{"compound": "SrIr5Ge3", "space_group": "P21/m", "method": "r2SCAN", "net spin moment [μ_B/atom]": 0.00}
{"compound": "VWSi2", "space_group": "Cmme", "method": "r2SCAN", "net spin moment [μ_B/atom]": 0.00}
{"compound": "chalcopyrite NaPN2", "space_group": "I-42d", "method": "r2SCAN", "net spin moment [μ_B/atom]": 0.00}
{"compound": "Nb6Mn6BeSi3BP", "space_group": "P3", "method": "r2SCAN", "net spin moment [μ_B/atom]": 0.00}
{"compound": "Sc3Si4Bi3", "space_group": "P2/m", "method": "r2SCAN+rVV10", "net spin moment [μ_B/atom]": 0.00}
{"compound": "Au5Ge2As3", "space_group": "P2_1", "method": "r2SCAN+rVV10", "net spin moment [μ_B/atom]": 0.00}
{"compound": "NiMn2O6", "space_group": "Pnnm", "method": "r2SCAN+U", "net spin moment [μ_B/atom]": 0.00}
{"compound": "CaBe2P2", "space_group": "P-3m1", "method": "r2SCAN", "net spin moment [μ_B/atom]": 0.00}